Simulation summary

Tl3In2Cl2Br3 [Cm]
functional: DFT (r2SCAN)
mean Tl–neighbor distance (6 nearest neighbors): 3.285 Å
mean In–neighbor distance (6 nearest neighbors): 3.276 Å